Simulation summary

Crystal  System  Theory  Remark  Bader charge on Ar [e]  Largest single-atom displacement of the glass network [Å]  Glass deformation energy E_def [eV]  Strain energy not recovered on removing the gas [eV]
amorphous HfAl2O5  one Ar atom, at one cell's lowest site, centred 2.03 Å from the nearest atom of the undisturbed glass, closest contact Ar to O 2.67 Å, at rest  r2SCAN+rVV10  a learned potential made the glass; bonds of the glass change  -0.05  1.94  0.42  0.11